Computed values

According to r2SCAN, tetragonal Al3BN2P2 (P-4m2) has a length of lattice vector a of 3.320 angstrom, a unit cell dimension c of 9.324 angstrom, a volumetric mass density of 2.936 g cm⁻³, a mean nearest-neighbour distance of 1.956 angstrom, a d_min(N–first shell) of 1.929 angstrom and a first-shell N bond distance (max.) of 1.945 angstrom.
According to HSE06, orthorhombic Si4C3Ge (Pmm2) (at p = 6 GPa) (remark: doubtful: the cell isn't fully relaxed) has a lowest optical phonon frequency at Γ (imaginary shown as negative) of 146.8 cm^-1.
At the PBEsol level, Au6P3Te2Se (Cm) shows a computed bandgap of 0.00 eV.
According to r2SCAN+D3(BJ), LaNbS4 (I41/a) has a hole eff. mass (directional harmonic avg.) of 1.134 mₑ.
At the CAM-B3LYP level, trigonal Zn8SSe7 (P3m1) shows a computed direct band gap of 5.038 eV.
According to HSE06, cubic MgTiPdIn (F-43m) has a computed bandgap of 0.00 eV.
According to PET-OMAD-S (machine-learned potential), tetragonal Ca2AuSn (P4/mmm) has an elastic stiffness coefficient c44 of 33.77 GPa, an isotropic Poisson ratio (VRH) of 0.290, a vL (polycrystal) of 3.409 km/s, an aggregate shear-wave velocity VS of 1.855 km/s and a Debye characteristic temperature from elastic data of 211.2 K.
At the N12 level, tetragonal RbNaZnO2 (I4mm) shows a cell volume per atom of 19.8 Å3/atom.
According to PBEsol, VGa (Cmcm) (+0.75% biaxial strain in the (001) plane) (remark: without LO-TO splitting) has a top zone-centre optical mode of 309 cm^-1.
According to r2SCAN+D3(BJ), tetragonal Au6TaNbS8 (P-4m2) has an electron band mass of 0.24 mₑ.
At the PBEsol level, trigonal MgZn3Se4 (P3m1) shows a computed bandgap of 1.40 eV.
At the rVV10 level, orthorhombic InSbS3 (Cmc21) (uniaxial strain ε = +1.2% along [010]) shows a ΔE vs. the undeformed cell of 0.412 meV per atom and a uniaxial stress (+ tensile, − compressive) of 0.438 GPa.